Computed values

Mg2CdSe3 [Cmc21] | HSEsol (remark: without LO-TO splitting) | top zone-centre optical mode 290 1/cm